Calculated properties

Task: estimate the r²SCAN result for a vacancy of N in wurtzite AlN (P63mc) (net spin 0 μB at charge +3 and 1 μB at charge +2).
Answer: generalised configuration coordinate offset ΔQ between the +3 and +2 charge states 2.46 amu^½ Å and maximum ionic displacement between the +3 and +2 charge states 0.23 Å

Q: What does r2SCAN+rVV10 give for the (201) surface of antipolar orthorhombic (Pbca) ZrO2 (long axis a, with water at a chemical potential of -1.5 eV from a free molecule's energy at 0 K, lowest termination found) (remark: not checked against measurements)?
A: The water coverage is 4.0 H2O per nm².

Q: What does r²SCAN give for H interstitial in a TiN(001)/amorphous Ta2O5/TiN(001) stack containing 5.2 additional O per nm² (2.4 Å from the electrode's outer plane at interface 1, 8.6×10¹³ per cm²) (remark: one site in one model)?
A: The electrons donated by the defect to the electrode (Bader) is 0.32, the d_min of the H atom (bond to O) is 0.970 Å and the Bader charge on H is 0.61 e.

Q: What does scalar-relativistic PBE0 give for the isolated neutral Ca–Hf diatomic system (lowest electronic state found, relative to the separate atoms) (remark: not checked against measurements)?
A: The interatomic potential at 0.7 Å is 601.0 eV, the interatomic potential at 0.8 Å is 360.9 eV and the interatomic potential at 0.9 Å is 222.7 eV.

Q: What does HSE give for Cl on the O site in rhombohedral AlLaO3 (#167)?
A: The shortest Cl–Al bond length, q = +1 is 2.22 Å and the off-center displacement of Cl (charge state +1) is 0.12 Å.

Q: What does ωB97M-V//ωB97X-D3(BJ) give for gaseous RuO(tmm)(CO)2 (tmm: trimethylenemethane) (remark: the singlet is spin-contaminated, so the true gap may be twice this; a species has a lower, rearranged form)?
A: The ES − ET is 36.6 kJ mol⁻¹.

Task: estimate the r2SCAN on r2SCAN+rVV10 geometries result for a surface Al atom (bonded to 5 O; 1.9 Å below the adsorbate-free surface's top heavy atom) beside intact adsorbed CF2 on a-Al2O3 (7.2 OH/nm²) (coverage 0.90 per nm²) (remark: one small patch, and a learned potential made the glass; the surface is metastable, as it has a lower form; at best metastable, as a reacted form is lower; a bond of the surface opens).
Answer: atoms-in-molecules (AIM) charge on Al in the ground state 2.50 e and Bader charge on Al in the core-hole state, including the charge of the hole 2.97 e

Task: estimate the HSE06-D3(BJ)//r2SCAN+rVV10 result for the reaction O-H* + MoCl5 → O-MoCl4* + HCl at a full inhibitor layer of (dimethylamino)trimethylsilane (bound by SiMe3(NMe2) + H* → SiC3H9* + C2H7N; 2.7 per nm²), less one molecule per cell, on amorphous WO3 with 4.1 OH per nm² (a model of tungsten's native oxide) (1.46 nm² cell) (remark: not checked against measurements; a product has no bond to the surface, and might desorb; a surface atom is drawn up, over an unknown barrier; its electronic state is in doubt; may be too low, as electrons probably enter the slab's coarsely sampled conduction band; one patch of a glass that a learned potential made).
Answer: reaction energy from the separated reactants to the adsorbed products -0.53 eV and reaction energy from the separated reactants to the separated products -0.20 eV

Task: estimate the transition-state theory on rev-vdW-DF2//r2SCAN+rVV10 result for MoF6 adsorbed on bare (100) face of TiN (1.16 nm² cell, gas at 10 Pa) (remark: not checked against measurements; a structure isn't fully relaxed).
Answer: log10 θeq of the intact molecule at 250 °C, neglecting reactions 0.0

Task: estimate the RPBE//rev-vdW-DF2 result for Ru(CH2CHCHCH2)(CO)3(g) + 11 N2O(g) → Ru(s) + 7 CO2(g) + 3 H2(g) + 11 N2(g) (remark: this method missed its lab check, putting depositions too far uphill).
Answer: ΔEel for the reaction -26.96 eV, reaction Gibbs energy at 200 °C with all gaseous species at partial pressures of 1 bar -33.69 eV, reaction Gibbs energy at 300 °C with all gaseous species at partial pressures of 1 bar -34.89 eV and reaction Gibbs energy at 400 °C with all gaseous species at partial pressures of 1 bar -36.11 eV

Task: estimate the HSE06 on r2SCAN geometries result for an In atom (bonded to 5 O at 2.08 to 2.33 Å) in amorphous oxide with a metal composition of In:Ga:Zn = 10:1:1 (defect-free, quenched sample 1) (remark: such values missed their lab check, which had only other elements; a learned potential made the glass).
Answer: ¹¹⁵In quadrupole coupling C_Q (eQV_zz/h) 367 MHz

Task: estimate the GGA-PBEsol result for polar o-ZrO2 co-doped on the cation sublattice with Al (9.38%) and V (9.38%) (stress-free, one quasi-random Zr26Al3V3O64 cell) (remark: not checked against measurements; the polar phase is strongly distorted).
Answer: a 5.273 Å, unit-cell parameter b 4.986 Å and c-axis length 5.038 Å

Task: estimate the r²SCAN result for B20 AlPt (#198) (remark: not checked against measurements).
Answer: electron-phonon coupling constant λ 0.141, electron–phonon transport coupling parameter 0.145 and ω_log 14.3 meV

Task: estimate the RPBE on rescaled r2SCAN geometries result for He diffusing interstitially in Cu (#225) (remark: not checked against measurements).
Answer: 3D migration energy barrier Em without zero-point correction 0.06 eV and migration energy Em for three-dimensional diffusion including r2SCAN ZPE 0.04 eV

Task: estimate the CCSD(T)//ωB97X-D3(BJ) result for the gas-phase dissociation GeH3(NHMe) → GeH2(NHMe) + H (remark: not checked against measurements).
Answer: BDE at 0 K 3.45 eV

Q: What does rev-vdW-DF2//r2SCAN+rVV10 give for the reaction Zr(C2H5)4* → Zr vacancy + Zr(C2H5)4(g) at a top Zr atom (originally bonded to already come out onto the surface, 6.4 Å from its site, and has 6 F) on F-terminated m-ZrO2(-111) (18.0 F nm⁻²) (in a rebuilt form of the surface, 1.33 nm² cell) (remark: not checked against measurements; includes a rearrangement of the surface; the surface has many rebuilt forms, and lower ones may exist; the surface is metastable, as it has a lower form)?
A: The energy to desorb the etch product is 1.69 eV.